Calculated properties

| Compound | Space group | Case | Method | Remark | Result |
|---|---|---|---|---|---|
| Fe5AlSi4 | #123 | (1 0 1) face, 8.1 Å film | PBEsol | - | near-Fermi-level density of states (DOS, window half-width ≈ 0.2 eV) 0.542 states/eV per atom; degree of spin polarisation around EF -17.99 %; largest atomic spin magnetic moment 2.254 μB |
| MnCoPt2Ni2 | #10 | (1 1 0) face, 13.7 Å film | r2SCAN+rVV10 | - | near-Fermi-level density of states (DOS, window half-width ≈ 0.2 eV) 0.610 states/eV per atom; degree of spin polarisation around EF -40.40 %; largest atomic spin magnetic moment 4.063 μB |
| Ti8In | #139 | (1 0 0) face, 8.9 Å film | r2SCAN | - | near-Fermi-level density of states (DOS, window half-width ≈ 0.2 eV) 1.470 states/eV per atom |
| AgCu6 | #71 | (1 1 0) face, 4.2 Å film | r2SCAN | doubtful | near-Fermi-level density of states (DOS, window half-width ≈ 0.2 eV) 0.340 states/eV per atom |